r2SCAN gives Pd3Au4 [Immm] a theoretical E_gap of 0.00 eV.